Computed values

bare ruthenium(0001), reaction RuO4 → RuO3* + O* at a full inhibitor layer of benzotriazole (bound by benzotriazole → C6H5N3*; 1.9 per nm²), simulation cell cross-section 1.57 nm² by optB88-vdW//r²SCAN+rVV10 (remark: not checked against measurements; from a constrained structure, not a true saddle; its electronic state is in doubt) → apparent barrier (transition state vs. separated reactants) -4.26 eV, change in transition-state energy due to the inhibitor (inhibited − uninhibited, most favorable site on each) 0.30 eV
bare tungsten(110), reaction [C4H10O3P]H* + HfCp2Me2 → [C4H10O3P]Hf(C5H5)2Me* + CH4 (HfCp2Me2 = bis(cyclopentadienyl)dimethylhafnium) at a full inhibitor layer of butylphosphonic acid (bound by BuPO3H2 → PC4H10O3* + ½ H2; 5.4 per nm²), simulation cell cross-section 1.48 nm² by optB88-vdW//r²SCAN+rVV10 (remark: not checked against measurements; from a constrained structure, not a true saddle) → apparent barrier (transition state vs. separated reactants) 4.35 eV, transition-state energy relative to the adsorbed state 5.12 eV
amorphous SiO₂ with 4.1×10¹⁴ OH/cm², reaction O-[C3H9Si]* + HfCp2Me2 → O-Hf(C5H5)2Me* + [C3H9Si]Me (HfCp2Me2 = bis(cyclopentadienyl)dimethylhafnium) at a full inhibitor layer of (dimethylamino)trimethylsilane (bound by SiMe3(NMe2) + H* → SiC3H9* + C2H7N; 2.8 per nm²), simulation cell cross-section 1.45 nm² by r²SCAN+rVV10 (remark: not checked against measurements; a higher saddle may lie on the way; from a constrained structure, not a true saddle; one patch of a glass that a learned potential made; the slab has a lower form) → apparent barrier (transition state vs. separated reactants) 2.42 eV, transition-state energy relative to the adsorbed state 3.01 eV
amorphous Si3N4 with 4.3 NH2 and 4.3 NH per nm², reaction N-H* + HfCl4 → N-HfCl3* + HCl at a full inhibitor layer of acetic acid (bound by AcOH + NH2* → C2H3O2* + NH3; 4.3 per nm²), 1.16 nm² cell by ωB97M-V//r²SCAN+rVV10 (remark: not checked against measurements; its edge-sharing tetrahedra may be unusually reactive; one patch of a glass that a learned potential made; the slab has a lower form) → apparent barrier (transition state vs. separated reactants) 0.31 eV, transition-state energy relative to the adsorbed state 2.26 eV, change in transition-state energy due to the inhibitor (inhibited − uninhibited, most favorable site on each) 1.63 eV, adsorbed-product state energy with respect to the isolated reactants 0.16 eV, reaction energy between isolated reactants and isolated products 0.18 eV
amorphous HfO₂ with 6.7×10¹⁴ OH/cm², reaction [C3H7O]* + HfCp(NMe2)3 → NMe2* + [C3H7O]Hf(C5H5)(NMe2)2 (HfCp(NMe2)3 = (cyclopentadienyl)tris(dimethylamido)hafnium) at a full inhibitor layer of isopropanol (bound by iPrOH + OH* → C3H7O* + H2O; 5.0 per nm²), less one molecule per cell,, simulation cell cross-section 1.19 nm² by HSE06-D3(BJ)//r²SCAN+rVV10 (remark: not checked against measurements; from a constrained structure, not a true saddle; one patch of a glass that a learned potential made) → apparent barrier (transition state vs. separated reactants) 3.61 eV, transition-state energy relative to the adsorbed state 4.36 eV
amorphous Al2O3 with 7.2 OH per nm², reaction O-H* + MoCl5 → O-MoCl4* + HCl at a full inhibitor layer of butanoic acid (bound by nPrCOOH + OH* → C4H7O2* + H2O; 4.5 per nm²), 1.11 nm² cell by HSE06-D3(BJ)//r²SCAN+rVV10 (remark: not checked against measurements; from a constrained structure, not a true saddle; one patch of a glass that a learned potential made; the slab has a lower form) → apparent barrier (transition state vs. separated reactants) 3.07 eV, transition-state energy relative to the adsorbed state 3.65 eV, change in transition-state energy due to the inhibitor (inhibited − uninhibited, most favorable site on each) 4.51 eV
bare TiN(100) slab, reaction MoCl5 → MoCl4* + Cl* at a full inhibitor layer of trimethoxy(phenyl)silane (bound by SiPh(OMe)3 → SiC8H11O2* + CH3O*; 1.1 per nm²), less one molecule per cell,, simulation cell cross-section 1.78 nm² by r²SCAN+rVV10 (remark: not checked against measurements) → apparent barrier (transition state vs. separated reactants) -6.28 eV, transition-state energy relative to the adsorbed state 0.87 eV, change in transition-state energy due to the inhibitor (inhibited − uninhibited, most favorable site on each) -0.65 eV, adsorbed-product state energy with respect to the isolated reactants -7.28 eV
model native oxide of W: a-WO₃, 4.1 OH nm⁻², reaction O-H* + Ru(PhEt)(Et-chd) → O-Ru(PhEt)(Et-chd·H)* (Ru(PhEt)(Et-chd) = (1-ethyl-1,4-cyclohexadiene)(ethylbenzene)ruthenium), simulation cell cross-section 1.46 nm² by HSE06-D3(BJ)//r²SCAN+rVV10 (remark: r2SCAN+rVV10 missed its lab check on barriers; a higher saddle may lie on the way; a lower path may exist; its electronic state is in doubt; one patch of a glass that a learned potential made) → apparent barrier (transition state vs. separated reactants) 0.19 eV
amorphous Ta₂O₅ with 4.7×10¹⁴ OH/cm², reaction O-H* + Hf(NMe2)4 → O-Hf(NMe2)3* + HNMe2 (Hf(NMe2)4 = tetrakis(dimethylamido)hafnium) at a full inhibitor layer of butylphosphonic acid (bound by BuPO3H2 + OH* → PC4H10O3* + H2O; 4.7 per nm²), less one molecule per cell,, simulation cell cross-section 1.27 nm² by rev-vdW-DF2//r²SCAN+rVV10 (remark: not checked against measurements; a lower path may exist; from a constrained structure, not a true saddle; one patch of a glass that a learned potential made; the reference layer relaxed to a lower form; the slab has a lower form) → apparent barrier (transition state vs. separated reactants) 4.56 eV, transition-state energy relative to the adsorbed state 5.28 eV
bare copper(111), reaction Hf(NMe2)4 → C8H23HfN4* + H* (by C-H scission; Hf(NMe2)4 = tetrakis(dimethylamido)hafnium) at a full inhibitor layer of butylamine (bound by BuNH2 → C4H10N* + ½ H2; 6.1 per nm²), simulation cell cross-section 1.48 nm² by rev-vdW-DF2//r²SCAN+rVV10 (remark: not checked against measurements; a surface atom is drawn up, over an unknown barrier; from a constrained structure, not a true saddle) → apparent barrier (transition state vs. separated reactants) 4.04 eV, transition-state energy relative to the adsorbed state 4.45 eV
bare WC(0001), ending in W, reaction SiMe3(NMe2) → C5H14NSi* + H* (by C-H scission; SiMe3(NMe2) = (dimethylamino)trimethylsilane), 0.88 nm² cell by rev-vdW-DF2//r²SCAN+rVV10 (remark: r2SCAN+rVV10 missed its lab check on barriers) → apparent barrier (transition state vs. separated reactants) -0.84 eV